{"compound": "Zn2Sn3Sb2O13", "space_group": "P-1", "method": "DFT-r2SCAN", "crystallographic density D_x [g/cm^3]": 6.65, "formation energy with respect to competing phases [meV/atom]": 36, "E_coh [eV/atom]": 4.43}
{"compound": "Be₂BaN₂", "space_group": "#140", "system": "neutral N vacancy, N-rich limit", "method": "DFT-r2SCAN", "E_form [eV]": 4.0}
{"compound": "orthorhombic tantalum(V) nitride", "system": "(110) surface", "method": "r²SCAN+rVV10", "surface formation energy [J/m²]": 1.5}
{"compound": "Pd₃W", "space_group": "#194", "system": "treated as non-magnetic", "method": "DFT-r2SCAN", "cell volume per atom [Å^3/atom]": 15}
{"compound": "Zn11Mn6Fe6O32", "space_group": "R32", "method": "r²SCAN+U", "net magnetic moment μ [μB/atom]": 0.0}
{"compound": "Zr₄Y₃O₁₂F", "space_group": "#146", "system": "interstitial H", "method": "the study of a defect (r²SCAN, against HSE06's band edges)", "defect formation energy at mid-gap under the most favorable growth conditions [eV]": 0.96}
{"compound": "Ni2PtAl3", "space_group": "Cmmm", "method": "DFT-r2SCAN", "formation enthalpy [eV/atom]": -0.7}
{"compound": "silicon nitride", "space_group": "#12", "experiment": "Si3N4 (amorphous): band gap 5.0 eV (298 K)", "method": "DFT-HSE06", "theoretical E_g [eV]": 5.0}
{"compound": "Nb₃NiF₁₈", "space_group": "#165", "method": "r²SCAN+rVV10", "formation enthalpy [eV/atom]": -3.1}
{"compound": "Gd₂O₆S", "space_group": "#15", "method": "DFT-HSE06", "theoretical smallest direct band-gap energy E_g,dir [eV]": 7.05}
{"compound": "PaOTe", "space_group": "#129", "method": "DFT-r2SCAN", "net magnetic moment μ [μB/atom]": 0.3}
{"compound": "Hf₆Ge₄Si₄SbTe", "space_group": "#25", "method": "DFT-r2SCAN", "formation enthalpy [eV/atom]": -0.6}
{"compound": "Y₂CaS₂F₄", "space_group": "#139", "method": "DFT-r2SCAN", "formation enthalpy [eV/atom]": -3.7}
{"compound": "VLiF₆", "space_group": "#146", "method": "r²SCAN+U+rVV10", "crystallographic density D_x [g/cm^3]": 2.94, "formation energy with respect to competing phases [meV/atom]": 59}
{"compound": "ScK₃As₂", "space_group": "#72", "system": "(010) surface", "method": "DFT-r2SCAN", "E_vac − E_VBM [eV]": 2.0}
{"compound": "PbCa₇O₈", "space_group": "#225", "method": "DFT-r2SCAN", "crystallographic density D_x [g/cm^3]": 4.46, "formation energy with respect to competing phases [meV/atom]": 47, "E_coh [eV/atom]": 5.43}
{"compound": "Pt₄₈Sc₁₆B", "space_group": "#225", "system": "treated as non-magnetic", "method": "DFT-r2SCAN", "crystallographic density D_x [g/cm^3]": 16.48, "E_coh [eV/atom]": 6.40, "D(E_F) [per eV per atom]": 0.634}
{"compound": "SbB₄As₃O₁₆", "space_group": "#82", "method": "an optimally tuned hybrid with spin-orbit coupling", "theoretical E_g [eV]": 7.3}
{"compound": "GeSiO4", "space_group": "C2", "method": "DFT-r2SCAN", "bulk modulus B [GPa]": 29}
{"compound": "Ti₂Au₂AgNaO₆", "space_group": "#5", "method": "DFT-r2SCAN", "shear modulus μ [GPa]": 49, "Young's modulus of elasticity [GPa]": 130}
{"compound": "NbKS₂", "space_group": "#194", "method": "DFT-r2SCAN", "crystallographic density D_x [g/cm^3]": 4.06, "formation energy with respect to competing phases [meV/atom]": -9, "E_coh [eV/atom]": 4.70}
{"compound": "Tl2Ge4O9", "space_group": "P63/m", "method": "DFT-HSE06", "theoretical smallest direct band-gap energy E_g,dir [eV]": 4.14, "theoretical E_g (with SOC) [eV]": 3.91}
{"compound": "ZnCu₂SiSeS₃", "space_group": "#8", "method": "DFT-r2SCAN", "net magnetic moment μ [μB/atom]": 0.0}
{"compound": "Y3C2", "space_group": "C2/m", "system": "(30-1) surface", "method": "DFT-r2SCAN", "surface formation energy [J/m²]": 1.0}